Task: estimate the Boltzmann equation in r2SCAN+U result for KO3 (I4/mcm) (temperature: 80).
Answer: mean relative phonon linewidth at 80 K (BTE, r2SCAN+U) 10.84 %